compound  functional  shortest bond from adsorbate Ir to surface Al [Å]  shortest bond from adsorbate Ir to surface Ir [Å]  shortest bond from adsorbate Cl to surface Ir [Å]  Ir-C bond length within the adsorbate [Å]  C-O bond length within the adsorbate [Å]  Ir-Cl bond length within the adsorbate [Å]
Al/Ir-terminated IrAl(110) with adsorbed IrCl(CO)  rev-vdW-DF2  2.41  2.81  2.50  1.85  1.16  2.36